Simulation summary

Compound	Space group	Case	Theory	Remark	Result
BaSrAu₄ intermetallic	P6/mmm	-	PET-OMat-S (machine-learned potential)	-	lowest zone-centre optic mode frequency (negative when imaginary) 37.31 cm^-1
Hf₆CuTe₂ (hafnium copper telluride)	P-62m	(10-10) face, 19.5 Å thick layer	hybrid DFT (HSE06)	doubtful: it includes the strain energy of another functional's geometry	surface formation energy 1.42 J/m2
Sr₂CuO₃ (strontium copper oxide)	Immm	Ag_Sr defect, substituted fraction x = 1/10	PET-OMat-S (machine-learned potential)	-	substitution energy 5.48 eV
Mg₂FeH₆ (magnesium iron hydride)	Fm-3m	v_Fe⁰ defect, 36-atom cell, μi = μi(pure element)	DFT (LDA)	doubtful: it includes the strain energy of another functional's geometry	defect formation energy 6.94 eV
Zr3CuAl3Si2	P-62m	(10-10) surface, 17.4 Å film	DFT (r2SCAN)	-	density of states N(E) averaged over approximately EF ± 0.2 eV 0.466 states/eV per atom
MgZnSSe	Pm	I substituting for Se (site 4 of 4), 1 in 8	HSE12	-	calculated largest eigenvalue gap in the neighborhood of the Fermi level 1.568 eV; calculated HOMO-LUMO gap 0.470 eV; total magnetic moment per cell 0.982 Bohr magnetons; largest atomic spin magnetic moment 0.169 Bohr magnetons
Tl₂PdHgCl₆ (thallium palladium mercury chloride)	C2/m	Pb_Tl defect, substituted fraction x = 1/6	hybrid DFT (HSE06)	doubtful: it includes the strain energy of another functional's geometry	substitution energy 0.54 eV
Au2Ag3	Immm	(010) surface, 4.1 Å film	DFT (PBEsol)	-	surface formation energy 1.18 J/m2
LaPS	Pnma	Ge_P defect, substituted fraction x = 1/8	DFT (r2SCAN)	doubtful: the moment doesn't fit the electron count, so bands are partly filled on this k-mesh	total magnetic moment per cell 0.875 Bohr magnetons; largest atomic spin magnetic moment 0.158 Bohr magnetons
CdIn2SnAsP3	Cm	-	DFT (r2SCAN)	-	ΔEf -0.27 eV per atom
GaAl₂P₂Sb	Cm	(010) face, 4.0 Å thick layer	hybrid DFT (HSE06)	-	electron affinity (EA) 3.49 eV
LaPdGaAl	R3m	(11-20) surface, 6.4 Å film	DFT (LDA)	doubtful: it includes the strain energy of another functional's geometry	surface formation energy 1.41 J/m2
IrCo intermetallic	P-6m2	(11-20) face, 5.3 Å thick layer	DFT (r2SCAN)	-	vacuum work function 5.03 eV
Mg₃IrCu₂ intermetallic	P-3m1	(10-10) face, 11.4 Å thick layer	hybrid DFT (HSE06)	-	density of states N(E) averaged over approximately EF ± 0.2 eV 0.289 states/eV per atom
wurtzite-stannite MgCu₂SiS₄	-	Ni_Mg defect, substituted fraction x = 1/4	DFT (r2SCAN)	-	lattice constant a 7.442 angstrom; cell length b 6.365 angstrom; c 6.173 angstrom; average distance from the dopant site to its 4 nearest neighbors 2.309 angstrom; relative change in volume per atom -1.505 %
hcp Al	P6₃/mmc	-	r2SCAN+D3(BJ)-ATM	-	density of states N(E) averaged over approximately EF ± 0.2 eV 0.382 states/eV per atom; Fermi-surface average of vF 15.27 10⁵ m/s